When PrFeGe<sub>2</sub>O<sub>7</sub> [P2<sub>1</sub>/c] is calculated with HSE06 (remark: 4f moments left out), the largest unsigned sphere-projected magnetic moment among iron sites is 3.95 Bohr magnetons and the largest unsigned sphere-projected magnetic moment among oxygen sites is 0.13 Bohr magnetons. We ran HSE06 on RbBeTiSe<sub>3</sub> [P2<sub>1</sub>/m] and found that its largest unsigned sphere-projected magnetic moment among titanium sites is 0.83 Bohr magnetons.